the aqueous oxidation of the Si-As bond of SiF3-AsH2 (a cluster model of arsenic-doped silicon) by peracetic acid, 3 further explicit waters, etchant at 1 mol/L, multistep oxidation by r²SCAN-D4/SMD//B3LYP-D4 (remark: this method missed its lab check) → Δ‡G at 25 °C (greatest increase from the reactants or any preceding local minimum) 32.5 kJ mol⁻¹, log10 of the per-bond transition state theory rate in s⁻¹ at 25 °C in 1 M etchant 7.1
TiSi2 (titanium disilicide) (space group Cmcm, no. 63), gold dopant on a silicon site (Au_Si), most stable of the symmetry-inequivalent sites, chemical-potential limits from the pure elements or the onset of spontaneous vacancies, other compounds neglected by PBEsol on r²SCAN geometries (remark: not checked against measurements) → Au impurity formation energy in the Ti-rich limit, referenced to bulk Au -0.69 eV, Au impurity formation energy in the Si-rich limit, referenced to bulk Au 0.32 eV
bulk BP (F-43m) in which Mg substitutes for 6.25% of the B (N_Mg = 2.7×10²¹ cm⁻³), neutral dopants in a periodic supercell, undoped r2SCAN lattice parameters, without SOC by TASK on r²SCAN geometries (remark: not checked against measurements) → hole Fermi energy (E_v − E_F) with the acceptors replaced by host atoms and their holes compensated by jellium 0.622 eV
Hf0.5Zr0.5O2:(Ca,W) in the polar Pca2₁ phase, on 3.12% and 3.12% of cation sites respectively, cell relaxed to zero stress, single Hf15Zr15CaWO64 SQS, all units switched together via the tetragonal structure by DFT-PBEsol (remark: not checked against measurements) → transition-state energy for polarization switching, relative to the initial polar state 46.2 meV per formula unit, E_reversed − E_initial (dopants fixed in place) -1.9 meV per formula unit, half the switched polarization along c 53.6 μC/cm²
I-terminated Si(100)-(2×1), one I per dimer atom, etch step (*Si)2(*SiI)SiI → the surface without it + SiI2(g) (SiI2 leaving, with its neighbour's I), 1.18 nm² surface cell by rev-vdW-DF2//r²SCAN+rVV10 (remark: r2SCAN+rVV10 missed its lab check on barriers; a ligand bridges two atoms, which the equation doesn't show; for the first to leave a perfect terrace; includes the strain of a crowded layer; the saddle may be that of another motion) → overall energy barrier, desorption included (largest energy rise from any state to any later state) 4.38 eV
ZrSiO4 (space group I41/amd), La on Zr's site next to interstitial H, charge 0, atom: Si with 4 O at 1.58 to 1.70 Å, 2.2 Å from the defect by r²SCAN ΔSCF (remark: such values missed their lab check; the frozen core may make Si's shifts 10 to 20% too large) → Si 2p core-level shift relative to the perfect crystal 0.45 eV, initial-state component of the silicon 2p XPS chemical shift, referenced to the defect-free host 0.38 eV, screening contribution to the Si 2p binding-energy shift with respect to the pristine crystal 0.07 eV
CuAu-I ordered InGaAs2 (space group P-4m2), Cr on Ga's site, an ordered alloy, in its lowest form at each charge by DD-r²SCAN (remark: not checked against measurements) → relaxation volume for q = -1, E_F at the VBM 2.6 Å3, ΔV_rel (q = -1, E_F = E_C) -13.4 Å3, slope of defect formation energy vs. (001) biaxial tensile strain, charge state -1, Fermi level at VBM -53 meV/%, change in formation energy per unit tensile strain under uniaxial stress along [100] of the tetragonal cell, charge state -1, Fermi level at the valence band maximum -26 meV/%
amorphous InZnO_x (In/Zn = 2/1), O atom (bonded to 4 In; 3.46 Å from the defect) (the higher in coupling of 2 such) at an O vacancy (charge 0; the missing O was bonded to 2 In and 1 Zn; nearest metals In at 1.5 Å, In at 1.9 Å, Zn at 2.1 Å, Zn at 3.6 Å and In at 3.6 Å) by DFT-r2SCAN (remark: such values missed their lab check; a learned potential made the glass; includes a lasting rearrangement of the glass) → oxygen-17 quadrupolar coupling C_Q -1.06 MHz, asymmetry parameter of the nuclear quadrupole interaction 0.34
Si vacancy near the 4H-SiC/nitrided SiO2 interface, polar faces, 0.6 Å into the 4H-SiC from interface 1, the Si face, (0001), of 4H-SiC against nitrided SiO2, at a site bonded to 3 C + 1 N by DFT-r2SCAN (remark: one site in one model; the same calculation in HSE06 missed its lab check) → effective Hubbard correlation energy U of the defect at charge -3 0.33 eV
bare CoSi2(111), ending in a Si-Co-Si trilayer, ordered monolayer of the thiol C10H5F17S (R-SH → RS* + ½ H2, R = 1H,1H,2H,2H-perfluorodecyl), 3.28 molecules per nm², 2 per cell by BEEF-vdW on rev-vdW-DF2 geometries (remark: not checked against measurements) → per-molecule reaction energy ΔE_r (from the uncoated surface and gaseous reactant, ΔE_r < 0 favorable) -1.88 eV, φ (uncoated substrate) 5.37 eV
beta-silicon nitride (space group P63/m, no. 176), titanium–vacancy complex (Ti_Si–V_N), N site in a shell of 3 Si, mean radius 1.74 Å, charge states -1 and -2 with net moments of 0 μB and 1 μB respectively, the -1 state being metastable by DD-r²SCAN (remark: such barriers missed their lab check, and real ones can be far lower) → classical barrier to electron trapping by the defect in charge state -1, from configuration-coordinate curves 1.96 eV, activation barrier for capture of an electron at charge -1, Marcus model 1.71 eV
zinc-blende Ge0.5Si0.5, iridium dopant on a silicon site (Ir_Si), ordered host, defect in charge state +1 by DFT-PBEsol (remark: from a small supercell, whose images affect the defect strongly) → Ir–Ge distance to the 4 nearest Ge neighbors 2.39 Å, radial force constant k_r between Ir and each of its 4 nearest Ge neighbours 9.7 eV/Å²
Cu (copper) (space group Fm-3m, no. 225), freestanding 1.14 nm (110) film, thickness: 9 atomic layers, top-side adsorbate: ordered H at 5.5 atoms/nm², temperature: 300 K, transport direction: [1-10], partitioning: atomic-sphere projection by DFT-r2SCAN → ballistic conductance projected onto the H adsorbate, normalized to the total 0.7 %, ballistic conductance projected onto layer 1 from the top, normalized to the total 10.9 %, ballistic conductance projected onto layer 2 from the top, normalized to the total 10.3 %, ballistic conductance projected onto layer 3 from the top, normalized to the total 11.8 %, ballistic conductance projected onto layer 4 from the top, normalized to the total 11.3 %, ballistic conductance projected onto layer 5 from the top, normalized to the total 11.5 %
In-Ga-Zn oxide (amorphous, 4:1:1 metal atomic ratio), Zn atom (bonded to 4 O at 1.86 to 2.04 Å), pristine, quenched model 6 by HSE06 on r²SCAN geometries (remark: such values missed their lab check; a learned potential made the glass) → ⁶⁷Zn quadrupole coupling C_Q (eQV_zz/h) -27.2 MHz
h-BN (space group P63/mmc), C on B's site next to C on N's site, at the measured lattice, charge -1, spin 1/2, about C2v symmetry by DFT-HSE06 → total spin-up minus spin-down population of the B atoms 0.49 electrons, total spin-up minus spin-down population of the C atoms 0.43 electrons, total spin-up minus spin-down population of the N atoms 0.07 electrons
hydroxylated wz-ZnO(0001) (5.6 μ-OH nm⁻²), surface Zn atom (bonded to 4 O; 1.3 Å below the adsorbate-free surface's top heavy atom; one of 3 alike) beside reacted AlMe3 (split into C2H6Al (on O) and CH3 (on Zn)), coverage = 0.92/nm2 by r²SCAN ΔSCF on r²SCAN+rVV10 geometries (remark: its lab check passed, but had no case like this; the slab has an unscreened polarization field; the slab's own field lowers the top's lines by roughly 0.2 eV against the substrate's; its calibration, in a metal, may not carry over; other products may be lower) → binding energy E_b of the zinc 2p3/2 level with respect to the vacuum level of the surface without adsorbates (calibrated to one measured line) 1024.39 eV
single Zn_Ti substitution 0.2 Å below the (100) surface of TiN by BEEF-vdW on rescaled rev-vdW-DF2 geometries (remark: the same calculation in rev-vdW-DF2 missed its lab check on pure metals; run without spin, though it may be magnetic) → substitutional formation energy E_form (Zn supplied by solid zinc, Ti removed to solid titanium) 3.45 eV, segregation energy relative to the equivalent site 4.2 Å below the surface (negative if this site is favored) -0.55 eV
N on O's site with added H near the interface of amorphous HfO2 on amorphous InGa3Zn2O8, 0.6 Å into the amorphous InGa3Zn2O8 from interface 1 by TASK (remark: one site in one model; the passivant doesn't stay bonded at the defect; includes a wider rearrangement of the stack; the same calculation in HSE06 missed its lab check) → (+5/+4) charge transition level above the VBM of amorphous InGa3Zn2O8 1.63 eV, (+5/0) charge transition level above the VBM of amorphous InGa3Zn2O8 1.57 eV, (+4/0) charge transition level above the VBM of amorphous InGa3Zn2O8 1.55 eV
beta-gallium oxide (space group C2/m, no. 12), lithium–hydrogen complex (Li_Ga–H_i), charge 0, spin 1/2, on the Ga site with 4 O at a mean 1.84 Å, about C1 symmetry, nucleus: O with 2 Ga at 1.89 to 2.00 Å and 1 Li at 1.90 Å, with the most spin by DFT-HSE06 → Fermi contact hyperfine coupling a_iso of ¹⁷O -60.0 MHz, anisotropic ¹⁷O hyperfine coupling constant b (A∥ = a + 2b) -126 MHz, e²qQ/h for ¹⁷O -12.5 MHz, nuclear quadrupole coupling asymmetry η 0.55, local spin population from Voronoi analysis 0.822 electrons, atomic s spin population ρ_s (PAW sphere) 0.013 electrons
clean (110) surface of molybdenum, C atom (in C4H12N2Ti; bonded to 3 H and N; C-N 1.46 Å; one of 3 alike) of the adsorbed product of the step Ti(NMe2)3* → Ti(NMe2)2* + NMe2* (earlier: Ti(NMe2)4 dissociates at its bond to NMe2), coverage = 0.89/nm2 by r²SCAN on r²SCAN+rVV10 geometries (remark: the product may have lower forms) → Bader charge on C in the ground state 0.28 e, Bader charge on C in the core-hole state, including the charge of the hole -0.80 e, gain in QTAIM electron population of the adsorbate due to the core hole (exaggerates the charge transfer) 0.62
selenium vacancy with an added fluorine atom near the interface of amorphous Al2O3 on monolayer WSe2, defect depth 1.6 Å from interface 1, host monolayer WSe2 by HISS (remark: one site in one model; includes a wider rearrangement of the stack; the same calculation in HSE06 missed its lab check) → energy separation from the monolayer WSe2 VBM up to the (+1/-1) transition level 0.32 eV, energy separation from the monolayer WSe2 VBM up to the (-1/-2) transition level 1.33 eV
clean (111) surface of iridium, N atom (in C2H6N; bonded to 2 C, and to Ir of the surface) of the adsorbed product of the step Ti(NMe2)3* → Ti(NMe2)2* + NMe2* (earlier: Ti(NMe2)4 dissociates at its bond to NMe2), coverage = 0.98/nm2 by r²SCAN ΔSCF on r²SCAN+rVV10 geometries (remark: not checked against measurements; the product may have lower forms) → N 1s BE shift vs. N bonded to 2 C and Ti in Ti(NMe2)4(g) (adsorbate-free surface WF added) 0.08 eV, initial-state part of the N 1s shift (relative to N bonded to 2 C and Ti in gaseous Ti(NMe2)4, after adding the adsorbate-free surface's work function) 3.06 eV, final-state (screening) part of the N 1s shift (relative to N bonded to 2 C and Ti in gaseous Ti(NMe2)4, after adding the adsorbate-free surface's work function) -2.98 eV
quartz (silica) (space group P3221, no. 154), aluminum–tin complex (Al_Si–Sn_Si), net magnetization 1 μB (q = 0), 0 μB (q = -1) by DFT-HSE06 (remark: the pair isn't bound at some charges; such barriers missed their lab check, and real ones can be far lower) → ΔE_b for h⁺ capture (Marcus), initial charge state -1 0.04 eV
α-AlF3(01-12) at its fivefold site, reaction Al(OH)2* + F* + H2O(g) → Al(OH)3* + HF(g) at a top Al atom (originally bonded to 5 F), 1.92 nm² cell by rev-vdW-DF2//r²SCAN+rVV10 (remark: not checked against measurements) → ligand uptake energy (negative = exothermic) 0.43 eV